With r2SCAN, we obtain for the Be(Ga)–Si(Ga) pair in α-gallium(III) nitride (charge 0, Cs symmetry, local vibrational mode: the 3rd highest of 9, mainly a stretch of N-Si) (remark: may lie within the host's longitudinal optical band) a ²⁸Si→³⁰Si isotope shift of the harmonic frequency for the defect's Si atom of -5.2 cm-1 and a harmonic wavenumber shift Δν for ¹⁵N-for-¹⁴N substitution at one nitrogen atom 1.79 Å from the defect's silicon of -12.3 cm-1. Calculations on the close-packed A-step edge (square microfacet) on the (111) face of platinum (Pt) (Fm-3m) (obtained from the unreconstructed stepped (335) surface with single-layer steps and 8.8 Å terraces) with LDA on rescaled PBEsol geometries (remark: such dipoles came out smaller than the few measured ones) yield a step dipole moment per repeat unit (positive when it reduces the work function) of 0.075 D. Calculations on the Y(Ca) defect in α-calcium fluoride (total magnetic moment 1 μB for q = 0 and 0 μB for q = -1, metastable configuration at q = -1) with DD-r2SCAN + one-dimensional multiphonon theory with HSE06 coupling (remark: one charge is never the lowest (negative U); such values missed their lab check badly, and real capture can be far faster) yield an electron-capture cross section of the 0 charge state at 300 K, direct multiphonon process of 8e-16 cm². With HSE06+D3(BJ), we obtain for a twofold-coordinated O with a dangling bond (bonded to two Hf) near the a-HfO2/monolayer-MoS2 interface (1.5 Å into the amorphous HfO2 from interface 2, total charge 0, reaction: O-H + H′2 → O-H′ + HH′) (remark: one path at one site in one model; may include a change elsewhere in the stack; not checked against measurements) a reactant-state energy measured from the neutral passivated site and a gas-phase H2 molecule at infinite separation of 0.01 eV, a ΔE_TS relative to a lone neutral passivated DB and H2 gas of 1.93 eV and an E_final − [E(isolated neutral passivated site) + E(H2, gas)] of 0.29 eV. Calculations on Si_i near the SiO2/Si3N4 interface (1.8 Å into the amorphous SiO2 from interface 1, bonded to 1 N + 2 O + 1 Si at charge +2, bonded to 2 O + 2 Si at charge 0) with HSE06 (remark: one site in one model; includes a wider rearrangement of the stack; the defect moves or rebonds away from this site; not converged with the cell's size; this method missed its lab check) yield a +2/0 CTL referenced to the VBM of amorphous Si3N4 of 1.65 eV, a conduction band minimum of amorphous Si3N4 minus the (+2/0) charge transition level of 2.79 eV, a +2/0 CTL referenced to the VBM of amorphous SiO2 of 4.06 eV and a conduction band minimum of amorphous SiO2 minus the (+2/0) charge transition level of 3.41 eV. With r2SCAN+rVV10, we obtain for a free-standing (001) slab of polar orthorhombic (Pca21) ZrO2 with 6 cation layers (polar c axis, 1×2 supercell, 2 OH⁻ adsorbed on the positive surface and as many H⁺ on the negative, 2 In substituting for Zr and 1 O vacancy, all per 53 Å² cell, dopants in the central layers) (remark: not checked against measurements; includes a rearrangement of a face) a ΔE_sol per In, C-type In2O3 → m-ZrO2 of 0.260 eV per In. Calculations on the reaction MoH2Cp2* + H* → MoHCp2* + H2* on Mo(110) with harmonic transition-state theory on r2SCAN+rVV10//rev-vdW-DF2 (remark: the same calculation in rev-vdW-DF2 missed its lab check on barriers; an adsorbate's ring lies on the surface, and has nearly left its metal; the barrier may be far too high, as the path may not begin at the reactant's lowest pose; probably too high; only an estimate, as no saddle converged) yield a log10 of the forward rate constant in s⁻¹ at 200 °C, per site at unit coverages of -16.6, a log10 of the forward rate constant in s⁻¹ at 300 °C, per site at unit coverages of -10.8, a log10 of the forward rate constant in s⁻¹ at 400 °C, per site at unit coverages of -6.8 and a log10 of the backward rate constant in site⁻¹ s⁻¹ at 300 °C and unit coverages of -3.8. Calculations on the reaction O-H* + SnMe(NMe2)3 → O-SnMe(NMe2)2* + HNMe2 (first ligand exchange) on (0001) surface of α-Al2O3, hydroxylated with 15.3 bridging OH per nm² (1.37 nm² supercell) with r2SCAN+rVV10 yield a zero-point correction to the barrier height measured from the adsorbed reactants of -0.11 eV, a zero-point correction to E_TS − E(separated reactants) of -0.09 eV and a zero-point energy correction to the adsorption energy before reaction of 0.01 eV. With DD-PBE0 on HSE06 geometries, we obtain for the Mg(B) defect in h-boron nitride (at the measured lattice, charge 0, spin 1/2, about C1 symmetry, nucleus: B with 3 N at 1.39 to 1.47 Å, 3.02 Å from the atom with the most spin) a ¹¹B Fermi contact term A_iso of -6.08 MHz, a ¹¹B anisotropic hyperfine constant b (A∥ = a + 2b) of 1.09 MHz, a ¹¹B quadrupolar coupling constant C_Q of 3.78 MHz and an atomic spin population (Voronoi partitioning) of -0.001 electrons. Calculations on the band of the bend of CH bonded to two C, Ir and Pt (mixed with the C-C stretch of CH bonded to two C and Pt; C-C stretch of CH2 bonded to C and Ir; the 3rd highest in wavenumber of 5 such; one mode per cell) at the reacting site after the step Pt(MeCp)Me3 → C9H15Pt* + H* (Pt(MeCp)Me3 dissociates at a C-H bond of the ring's methyl) on bare Ir(111) (1.0 nm² cell) with r2SCAN+rVV10 (remark: not checked against measurements; the product may have lower forms) yield a per-cell infrared absorption intensity for light polarized normal to the surface of 0.4 km/mol. With HSE06, we obtain for Co on Si's site in 3C-SiC (F-43m) (3C polytype, charge 0, spin 1/2, about Cs symmetry, nucleus: Si with 4 C at 1.88 to 1.90 Å, 3.08 Å from the atom with the most spin, mean of 2 alike, the lower in isotropic coupling's size of 2 such) an atomic spin population (Voronoi partitioning) of -0.001 electrons, an atomic s spin population ρ_s (PAW sphere) of 0.001 electrons, a site-projected net spin of p character (PAW sphere) of 0.001 electrons and a N_d↑ − N_d↓ in the atom's PAW sphere of -0.003 electrons. With PBE0-D3(BJ) on r2SCAN+rVV10 geometries, we obtain for the reaction Si-O + H2S → Si-SH + H-O of one molecule with one Si-O bond in Si30C10O55H30 model of organosilicate glass (SiCOH) with a methyl-to-silicon ratio of 1:3 (for one representative 1.62 Å Si–O bond, attacked Si coordinated by 4 O, leaving O by 2 Si, Si–O–Si angle 137°) (remark: the glass is a bond-switching model) a theoretical E_g(Γ) before the molecule arrives of 7.95 eV and a theoretical Γ-point band gap of the supercell in the pre-reaction complex of 6.29 eV. With r2SCAN+rVV10//rev-vdW-DF2, we obtain for CH2CHCH* + O* -> CHCHCH* + OH* on Rh (100) (remark: the same calculation in rev-vdW-DF2 missed its lab check; a lower path, on which other bonds change too, may exist) an activation barrier with respect to the separately adsorbed reactants of 1.36 eV. With r2SCAN, we obtain for ZrO2 in the tetragonal P42/nmc structure with Al replacing 12.5% of the cations, charge-balanced by vacancies on 3.12% of the O sites (Zr28Al4O62 SQS supercell, one configuration, matched to the polar phase's (001) plane at +2% biaxial strain, own lowest-energy orientation) (remark: the same calculation in r2SCAN+rVV10 missed its lab check; the tetragonal cell is distorted, and is tetragonal only on average) an energy with respect to the monoclinic-phase film of 29.5 meV per formula unit. Calculations on the etch step (*O)2SiF2 + HF(g) + NH3(g) → (*O)SiF3 + *OH + NH3(g) (HF breaking the Si-O back bond, with NH3 as the proton's relay) on amorphous SiO2 with 4.1 OH per nm² (at a site where one Si atom starts bonded to F at 1.58, F at 1.58, O at 1.59, O at 1.61 Å, 1.45 nm² cell) with RPBE//r2SCAN+rVV10 (remark: r2SCAN+rVV10 missed its lab check on barriers; a barrierless path may exist; a higher saddle may lie on the way; one patch of a glass that a learned potential made; one site of one small amorphous model; the reference surface relaxed to a lower form; the saddle covers only a later part of the step; the surface is metastable, as it has a lower form) yield a forward activation barrier starting from the adsorbed reactant of 0.58 eV and an apparent activation barrier relative to the separated reactants of -0.40 eV. Calculations on CH3CH(CH3)NCH2 adsorbed on Al-terminated NiAl(100) with detailed balance with unit sticking on rev-vdW-DF2 (remark: this method missed its lab check on binding energies) yield a log10 k_des (s⁻¹) at 200 °C of -10.6, a log10 k_des (s⁻¹) at 300 °C of -5.6 and a log10 k_des (s⁻¹) at 400 °C of -2.1.